{"compound": "TiTaN", "space_group": "Pnma", "system": "(010) surface, ending in TiTaN over TiTaN", "method": "DFT (r2SCAN)", "vertical relaxation of surface titanium (negative towards the centre of the slab) [Å]": -0.15, "vertical relaxation of surface tantalum (negative towards the centre of the slab) [Å]": -0.01, "vertical relaxation of surface nitrogen (negative towards the centre of the slab) [Å]": 0.10}
{"compound": "LaInTeO6", "space_group": "P-31c", "system": "(10-12) surface, ending in O over 2 O", "method": "DFT (r2SCAN)", "vertical relaxation of surface oxygen (negative towards the centre of the slab) [Å]": -0.02}
{"compound": "C", "space_group": "Fd-3m", "system": "(100) surface, ending in C over C", "method": "DFT (r2SCAN)", "vertical relaxation of surface carbon (negative towards the centre of the slab) [Å]": -0.17}
{"compound": "La6 O12 Sb1", "space_group": "R-3", "system": "(21-34) surface plane, outermost layer 2 O, subsurface La6SbO8", "method": "DFT (r2SCAN)", "vertical relaxation of surface oxygen (negative towards the centre of the slab) [Å]": -0.16}
{"compound": "La1 N5 Si3", "space_group": "P2_12_12_1", "system": "(1 0 0) surface plane, outermost layer La (out of La2Si6), subsurface N (out of 3 N), N, 2 N (out of 3 N), N, LaSi6 (out of La2Si6) and N", "method": "DFT (r2SCAN)", "vertical relaxation of surface lanthanum (negative towards the centre of the slab) [Å]": -0.55}
{"compound": "Ba2GaBiP", "space_group": "P21/m", "system": "(10-1) surface, ending in Bi over Ba", "method": "r2SCAN+rVV10", "vertical relaxation of surface bismuth (negative towards the centre of the slab) [Å]": -0.07}
{"compound": "orthorhombic perovskite SrOsO3", "system": "(0 1 0) surface plane, outermost layer half a layer of Os, subsurface O", "method": "DFT (r2SCAN)", "vertical relaxation of surface osmium (negative towards the centre of the slab) [Å]": -0.18}
{"compound": "Be2 Mg1 N2", "space_group": "P-3m1", "system": "(10-12) surface plane, outermost layer half a layer of Mg, subsurface Be", "method": "DFT (r2SCAN)", "vertical relaxation of surface magnesium (negative towards the centre of the slab) [Å]": -0.06}
{"compound": "Ba1 Bi2 O5", "space_group": "Cmcm", "system": "(0 2 1) surface plane, outermost layer O, subsurface O and Bi", "method": "DFT (r2SCAN)", "vertical relaxation of surface oxygen (negative towards the centre of the slab) [Å]": -0.12}
{"compound": "Fe1 Mg1 O6 Si2", "space_group": "C2/c", "system": "(1 1 0) surface plane, outermost layer O, subsurface Fe", "method": "r2SCAN+U", "vertical relaxation of surface oxygen (negative towards the centre of the slab) [Å]": 0.00}
{"compound": "Ti2ZnN", "space_group": "P63/mmc", "system": "(10-10) surface, ending in half a plane of N over Ti2Zn", "method": "DFT (r2SCAN)", "vertical relaxation of surface nitrogen (negative towards the centre of the slab) [Å]": -0.17}
{"compound": "zircon-type BiVO4", "system": "(1 1 0) surface plane, outermost layer 2 O, subsurface BiV", "method": "DFT (r2SCAN)", "vertical relaxation of surface oxygen (negative towards the centre of the slab) [Å]": -0.03}
{"compound": "Cu2 Mg1 S2 Se2 Si1", "space_group": "C2", "system": "(3 0 -1) surface plane, outermost layer CuSeS, subsurface MgSi", "method": "DFT (r2SCAN)", "vertical relaxation of surface sulfur (negative towards the centre of the slab) [Å]": 0.31, "vertical relaxation of surface copper (negative towards the centre of the slab) [Å]": -0.66, "vertical relaxation of surface selenium (negative towards the centre of the slab) [Å]": 0.00}
{"compound": "CoIn3", "space_group": "P42/mnm", "system": "(001) surface, ending in In over CoIn", "method": "DFT (r2SCAN)", "vertical relaxation of surface indium (negative towards the centre of the slab) [Å]": -0.12}
{"compound": "Sn1 Sr1", "space_group": "Cmcm", "system": "(0 0 1) surface plane, outermost layer half a layer of Sn1 Sr1, subsurface Sn1 Sr1", "method": "DFT (r2SCAN)", "vertical relaxation of surface strontium (negative towards the centre of the slab) [Å]": -0.03, "vertical relaxation of surface tin (negative towards the centre of the slab) [Å]": 0.01}
{"compound": "Ba4AuGa", "space_group": "P4/mmm", "system": "(101) surface, ending in half a plane of AuGa over 2 Ba", "method": "r2SCAN+rVV10", "vertical relaxation of surface gold (negative towards the centre of the slab) [Å]": -0.60, "vertical relaxation of surface gallium (negative towards the centre of the slab) [Å]": -0.68}
{"compound": "DyRh2Ge2", "space_group": "I4/mmm", "system": "(103) surface, ending in Rh over Ge", "method": "DFT (r2SCAN)", "vertical relaxation of surface rhodium (negative towards the centre of the slab) [Å]": -0.37}
{"compound": "GaTi3N2", "space_group": "P63/mmc", "system": "(10-10) surface, ending in 0.5 Ga (out of GaTi) over Ti (out of TiN), N (out of TiN), Ga0.5Ti (out of GaTi) and TiN", "method": "DFT (r2SCAN)", "vertical relaxation of surface gallium (negative towards the centre of the slab) [Å]": -0.26}
{"compound": "VCr2C2", "space_group": "Cmcm", "system": "(010) surface, ending in half a plane of C over half a plane of C and 2 Cr", "method": "DFT (r2SCAN)", "vertical relaxation of surface carbon (negative towards the centre of the slab) [Å]": -0.57}
{"compound": "O3 Sc1 Y1", "space_group": "R-3", "system": "(0001) surface plane, outermost layer Sc, subsurface 3 O", "method": "DFT (r2SCAN)", "vertical relaxation of surface scandium (negative towards the centre of the slab) [Å]": -0.42}
{"compound": "monoclinic GaAlO3", "system": "(1 0 0) surface plane, outermost layer O, subsurface AlO", "method": "DFT (r2SCAN)", "vertical relaxation of surface oxygen (negative towards the centre of the slab) [Å]": -0.04}
{"compound": "In5 La1 Y4", "space_group": "P4/mmm", "system": "(0 0 1) surface plane, outermost layer half a layer of La, subsurface In", "method": "DFT (r2SCAN)", "vertical relaxation of surface lanthanum (negative towards the centre of the slab) [Å]": -0.36}
{"compound": "stannite Cu2HgGeS4", "system": "(1 1 0) surface plane, outermost layer half a layer of Cu, subsurface S", "method": "DFT (r2SCAN)", "vertical relaxation of surface copper (negative towards the centre of the slab) [Å]": -0.70}
{"compound": "Se3 Sn2 Sr1", "space_group": "Immm", "system": "(0 0 1) surface plane, outermost layer half a layer of SrSe, subsurface SnSe", "method": "r2SCAN+rVV10", "vertical relaxation of surface strontium (negative towards the centre of the slab) [Å]": -0.16, "vertical relaxation of surface selenium (negative towards the centre of the slab) [Å]": -0.04}